Calculated properties

Q: What does r2SCAN+rVV10 give for a single O adatom on the Ru(0001) surface?
A: The distance to the nearest Ru atom (at the easiest hop's saddle) is 1.92 Å, the height above the clean surface's outermost atom (at the easiest hop's saddle) is 1.40 Å, the Bader charge (at the easiest hop's saddle) is -0.87 e and the magnitude of its Hirshfeld spin moment (at the easiest hop's saddle) is 0.00 μB.

Task: estimate the PBEsol ΔSCF on r2SCAN+rVV10 geometries result for a surface N atom (bonded to H and Si, and to C of the adsorbate; 0.3 Å below the adsorbate-free surface's top heavy atom) beside reacted RuCpEt(CO)2 (inserted into a surface Si-N bond) on a-Si₃N₄ surface at coverages of 4.3 nm⁻² for NH₂ and 4.3 nm⁻² for NH (coverage 0.86 per nm²) (remark: its lab check passed, but had no case like this; one small patch, and a learned potential made the glass; the surface is metastable, as it has a lower form; other products may be lower).
Answer: core-level N 1s binding energy (from the vacuum level of the adsorbate-free surface, calibrated to one measured line) 402.61 eV and core-level N 1s binding-energy shift (relative to the substrate's own line) 1.45 eV

Task: estimate the transition-state theory on r2SCAN+rVV10 result for butanoic acid adsorbed on a-SiO₂ slab with 4.1 surface OH per nm² (1.45 nm² cell) (remark: not checked against measurements; one patch of a glass that a learned potential made; the slab has a lower form).
Answer: Arrhenius activation energy of molecular desorption (250 °C) 1.23 eV, log10 of the prefactor of molecular desorption in s⁻¹ (250 °C) 18.6, log10 of the rate constant of molecular desorption in s⁻¹ (150 °C) 3.9, log10 of the rate constant of molecular desorption in s⁻¹ (250 °C) 6.7, log10 of the rate constant of molecular desorption in s⁻¹ (350 °C) 8.6 and log10 of the rate constant of molecular desorption in s⁻¹ (450 °C) 10.0

Task: estimate the HSE06 on r2SCAN geometries result for an O atom (bonded to 2 Ga and 1 Zn; 3.27 Å from the defect) at an O vacancy (charge +2; the missing O was bonded to 1 In and 2 Ga; nearest metals In at 2.1 Å, Ga at 2.6 Å, Ga at 2.6 Å, In at 3.3 Å and Zn at 3.4 Å) in low-density amorphous InGaZnO₄ (5.53 g/cm³) (remark: such values missed their lab check; a learned potential made the glass).
Answer: quadrupole coupling C_Q of ¹⁷O 6.28 MHz

Task: estimate the RPBE on rescaled r2SCAN geometries result for interstitial H in Ti (space group P63/mmc) (another low site, H next to 4 Ti, 1.76 Å from the nearest ideal Ti site) (remark: not checked against measurements).
Answer: relative energy (above r2SCAN's most stable site, which has H next to 6 Ti; without zero-point energy) 0.06 eV

Q: What does ωB97M-V//ωB97X-D3(BJ) give for the gas-phase dissociation GeMeF⁺ → GeF⁺ + CH3 (remark: not checked against measurements)?
A: The dissociation energy at 0 K is 1.19 eV.

Q: What does r2SCAN-D4//ωB97X-D3(BJ) give for the gas-phase dissociative electron attachment e⁻ + Mo(PhEt)(CO)3 → Mo(PhEt)(CO)2⁻ + CO (PhEt: ethylbenzene) (remark: not checked against measurements)?
A: The thermochemical threshold energy at 0 K is 1.15 eV.

Q: What does PBE0-D3(BJ) on r2SCAN+rVV10 geometries give for the reaction B-N + H2 → B-H + H-N of one molecule with one B-N bond in amorphous sp²-bonded BN (at one 1.45 Å bond picked as typical, with the attacked B bonded to 3 N, and the leaving N to 3 B at angles of 116° and 130° to the bond) (remark: barely checked against measurements; the glass is a bond-switching model; probably about 0.2 eV too low, to judge by coupled cluster on molecules; the attacked bond doesn't fully break)?
A: The transition-state energy (relative to the free gas and the empty glass) is 1.79 eV and the activation barrier (from the molecule's lowest state beside the bond) is 0.63 eV.